Calculated properties

Within r²SCAN, the CsCl-type NiAl Σ3 (112)[11̄0] symmetric tilt boundary with W replacing Al (2.49 solutes per nm² of boundary) is found to have a shortest W-Ni distance of 2.47 Å, a shortest W-Al distance of 2.58 Å, a Bader charge of the W solute of -0.03 e and an expansion normal to the boundary, relative to the clean one of 0.06 Å.